First-principles data

crystal & space group & case & theory & remark & result \\
\hline
Pt$_{2}$MnTa & Pmmm & - & r²SCAN + spin-orbit coupling & - & MAE per unit volume 1.10 MJ/m³; magnetic anisotropy energy (MAE) 0.43 meV per magnetic atom \\
Au$_{2}$PdF$_{6}$ & P$\bar{1}$ & 197Au nuclear gamma resonance (NGR) spectrum & r²SCAN+rVV10 & - & gold quadrupole splitting Δ -2.10 mm/s; electric field gradient (EFG) V$_{zz}$ at gold nuclei -19.1 ×10²¹ V/m²; gold electric field gradient (EFG) asymmetry parameter 0.46 \\
TbBr & R-3m & - & r²SCAN+rVV10 & - & cell volume per atom 30.2 Å^3/atom \\
ordered Mg$_{0.5}$Cd$_{0.5}$Te & Amm2 & - & r²SCAN+rVV10 & - & square root of the per-axis mean-square displacement (MSD) of Mg at 298 K 0.154 angstrom; square root of the per-axis mean-square displacement (MSD) of Cd at 298 K 0.162 angstrom; square root of the per-axis mean-square displacement (MSD) of Te at 298 K 0.147 angstrom \\
In$_{3}$Sc$_{2}$YSe$_{6}$ & C2/m & Zr on the Sc site (Zr$_\text{Sc}$) & HSE & - & trap level E$_{t}$ − E$_{v}$ (0/+1) 0.40 eV; trap depth E$_{c}$ − E$_{t}$ (0/+1) 0.33 eV \\
SnRh$_{2}$Y & P4/mmm & - & r²SCAN & - & energy above hull (E$_{hull}$) 42 meV per atom \\
AlInRh$_{2}$Fe$_{2}$Ti$_{2}$ & P$\bar{4}$m2 & - & r²SCAN + spin-orbit coupling & - & MAE per unit volume -0.18 MJ/m³; magnetic anisotropy energy (MAE) -0.065 meV per magnetic atom \\
Zn$_{7}$AuAg$_{2}$ & Cm & 197Au nuclear gamma resonance (NGR) spectrum & r²SCAN & - & gold quadrupole splitting Δ 1.21 mm/s; electric field gradient (EFG) V$_{zz}$ at gold nuclei 11.1 ×10²¹ V/m²; gold electric field gradient (EFG) asymmetry parameter 0.38 \\
BaSr3Si2 & Pmc21 & holes & HSE06 + spin-orbit coupling & - & thermopower at room temperature for a doping level of 1e+21 cm⁻³ 48 μV K⁻¹ \\
Tm3Co11B4 & P6/mmm & - & r²SCAN & - & energy above hull (E$_{hull}$) 26 meV per atom; density of states at the Fermi level 0.45 per eV per atom; bare electronic specific heat coefficient γ 19.1 mJ/(mol K²) \\
AuNb$_{2}$ & P4/nmm & - & r²SCAN & - & electric field gradient (EFG) V$_{zz}$ at gold nuclei -10.8 ×10²¹ V/m²; gold electric field gradient (EFG) asymmetry parameter 0.00; abs(C$_{Q}$) for Au 142 MHz; Au NQR frequency ν$_{NQR}$ (highest line) 71.1 MHz \\
AuAgBr$_{2}$F$_{3}$ & P$\bar{1}$ & 197Au nuclear gamma resonance (NGR) spectrum & r²SCAN & - & gold quadrupole splitting Δ -0.71 mm/s; electric field gradient (EFG) V$_{zz}$ at gold nuclei -6.73 ×10²¹ V/m²; gold electric field gradient (EFG) asymmetry parameter 0.06 \\
AlIrCrTi & F$\bar{4}$3m & 193Ir nuclear gamma resonance (NGR) spectrum & r²SCAN & - & iridium quadrupole splitting Δ -0.08 mm/s; iridium electric field gradient (EFG) asymmetry parameter 0.00 \\
ekanite (ThCa$_{2}$Si$_{8}$O$_{20}$) & - & vacancy on the O sublattice (V$_\text{O}$), Wyckoff site 16k, x = 0.05, y = 0.25, z = 0.37 & r²SCAN with HSE06 band edges & further charges may be stable & trap level E$_{t}$ − E$_{v}$ (0/+2) 3.13 eV; trap depth E$_{c}$ − E$_{t}$ (0/+2) 3.66 eV \\
Fe$_{5}$Ge & P$\bar{3}$m1 & - & r²SCAN + spin-orbit coupling & - & MAE per unit volume 1.74 MJ/m³; magnetic anisotropy energy (MAE) 0.16 meV per magnetic atom; magnetocrystalline anisotropy field μ₀H_A 2.1 T; magnetic hardness parameter √(K/(μ₀M_s²)) 0.71; theoretical limit of the magnetic energy product (BH)_max 872 kJ/m³ \\
Au$_{2}$Pd$_{5}$Sc & Pbam & 197Au nuclear gamma resonance (NGR) spectrum & r²SCAN & - & gold quadrupole splitting Δ -0.81 mm/s; electric field gradient (EFG) V$_{zz}$ at gold nuclei -7.55 ×10²¹ V/m²; gold electric field gradient (EFG) asymmetry parameter 0.30 \\
C(110) (Fd$\bar{3}$m)/YF$_{3}$(010) (Pnma) heterointerface & - & - & r²SCAN+rVV10 with HSE06 band edges & - & valence band step from YF$_{3}$ to C 3.97 eV; conduction band step from YF$_{3}$ to C -1.03 eV \\
W0.75Cr0.25Te2 & P63/mmc & random alloy & r²SCAN+rVV10 & - & energy of mixing 29.0 meV per atom; regular-solution coefficient of the mixing energy 0.464 eV per shared site; total spin moment per atom 0.00 μB per atom; departure of the cell volume from Vegard's law (positive if larger) 0.1 % \\
Hg2GeO4 & Fddd & Cl on O's site, in equilibrium with the phases into which the crystal would decompose & r²SCAN+rVV10 with HSE06 band edges & - & ΔH$_{f}$ (E$_{F}$ = E$_{VBM}$ + E$_{g}$/2) 0.99 eV \\
Ga(010)/rock salt-structured HfC(110) interface & - & - & r²SCAN+rVV10 & - & ideal work of separation (W$_{sep}$) 3.32 J/m2 \\
InIr$_{2}$Si & P2/m & - & r²SCAN & - & silicon electric field gradient (EFG) asymmetry parameter 0.29 \\
Cd3O2S & Cc & - & r²SCAN & - & rms displacement of Cd along the a axis at 298 K 0.127 angstrom; rms displacement u$_{rms}$ of Cd along [010] at T = 298 K 0.124 angstrom; 298 K rms displacement ⟨u_c²⟩^(1/2) of cadmium atoms 0.129 angstrom; rms displacement of O along the a axis at 298 K 0.114 angstrom; rms displacement u$_{rms}$ of O along [010] at T = 298 K 0.111 angstrom; 298 K rms displacement ⟨u_c²⟩^(1/2) of oxygen atoms 0.115 angstrom \\
amorphous Mn$_{0.35}$Co$_{0.31}$B$_{0.2}$P$_{0.14}$ & - & - & r²SCAN & a learned potential made the glass & average number of nearest neighbors per atom 11.365; avg. bond length 2.454 angstrom \\
HfMg$_{2}$O$_{4}$ & C2/m & Mg-on-Hf antisite (Mg$_\text{Hf}$), growth conditions giving the lowest defect formation energy & r²SCAN with HSE06 band edges & further charges may be stable & ΔH$_{f}$ (E$_{F}$ = E$_{VBM}$ + E$_{g}$/2) 0.96 eV \\
Ga$_{3}$Ni$_{12}$Mn & P4/mmm & - & r²SCAN + spin-orbit coupling & - & m$_{orb}$(Mn) for M ∥ c 0.013 Bohr magnetons; μ$_{orb}$ of Mn (spins ∥ a) 0.014 Bohr magnetons \\
ZnAuCu & I4mm & 197Au nuclear gamma resonance (NGR) spectrum & r²SCAN & - & gold quadrupole splitting Δ -1.03 mm/s; electric field gradient (EFG) V$_{zz}$ at gold nuclei -9.76 ×10²¹ V/m²; gold electric field gradient (EFG) asymmetry parameter 0.00 \\
Ga$_{2}$Ir$_{2}$NiCoTi$_{2}$ & P$\bar{4}$m2 & - & r²SCAN & - & nickel electric field gradient (EFG) asymmetry parameter 0.00; abs(C$_{Q}$) for Ni 0.172 MHz; Ni NQR frequency ν$_{NQR}$ (highest line) 0.086 MHz \\
SrRhIrO6 & P312 & - & r²SCAN shifted to the HSE06 gap & - & zero-frequency electronic refractive index 3.61; high-frequency dielectric constant 13.9; index of refraction at 589 nm 2.17; birefringence Δn at long wavelengths 2.242; birefringence Δn at 589 nm 1.089; photon energy at which the direct absorption coefficient reaches 1 μm⁻¹ 1.02 eV \\
copper metavanadate & C2/c & T = 300 K & r²SCAN & - & lattice thermal conductivity along the a axis within a single 100 nm grain 2.8 W/m·K; κ$_{L}$ ∥ b (within one 100 nm grain) 2.5 W/m·K; c-axis κ$_{ph}$ within one 100 nm crystallite 3.4 W/m·K \\
RbVO$_{8}$I$_{2}$ & P$\bar{1}$ & - & r²SCAN & - & rms displacement of I along the a axis at 298 K 0.104 angstrom; rms displacement u$_{rms}$ of I along [010] at T = 298 K 0.114 angstrom; 298 K rms displacement ⟨u_c²⟩^(1/2) of iodine atoms 0.116 angstrom; rms displacement of O along the a axis at 298 K 0.129 angstrom; rms displacement u$_{rms}$ of O along [010] at T = 298 K 0.146 angstrom; 298 K rms displacement ⟨u_c²⟩^(1/2) of oxygen atoms 0.149 angstrom \\
Co$_{9}$CeSi$_{4}$ & I4/mcm & - & r²SCAN + spin-orbit coupling & - & MAE per unit volume 0.16 MJ/m³; magnetic anisotropy energy (MAE) 0.019 meV per magnetic atom; magnetocrystalline anisotropy field μ₀H_A 0.54 T; magnetic hardness parameter √(K/(μ₀M_s²)) 0.60; theoretical limit of the magnetic energy product (BH)_max 111 kJ/m³ \\
ZnCaSrSbAs & Cmc2$_{1}$ & n-type carriers & HSE06 + spin-orbit coupling & - & maximum PF/τ at 600 K with a Seebeck coefficient of at least 100 μV/K in magnitude 11 ×10¹⁰ W/(m K² s) \\